Ta2Nb2C3 (space group C2/m) by DFT-PBEsol → formation energy from the elements -0.7 eV atom⁻¹
V2Se3 (space group P-31c) by PET-OMat-S (machine-learned potential) → formation energy from the elements -0.7 eV atom⁻¹
1T-PdSe2 by AM05 (remark: doubtful: it includes the strain energy of another functional's geometry) → formation energy from the elements -0.3 eV atom⁻¹
Nb6TiC2N5 (space group Imm2, no. 44) by DFT-HSE06 → formation energy from the elements -1.0 eV atom⁻¹
Hg2CdMgSe4 (space group P3m1, no. 156) by SOGGA → formation energy from the elements -0.5 eV atom⁻¹
Cd2Mg2CsAs3 (space group Pmmm, no. 47) by SevenNet-l3i5 (machine-learned potential) → formation energy from the elements -0.5 eV atom⁻¹
Cu2NiTi (space group P21/m, no. 11) by DFT-r2SCAN → formation energy from the elements -0.1 eV atom⁻¹
PtLaSbO6 (space group P312, no. 149) by LAK (remark: doubtful: it includes the strain energy of another functional's geometry) → formation energy from the elements -2.1 eV atom⁻¹